Calculated properties

r2SCAN run on monoclinic La2Rh2Ag intermetallic (P2/m, No. 10) finished: shortest La nearest-neighbour distance = 2.858 Å, longest La bond length in the first coordination shell = 2.859 Å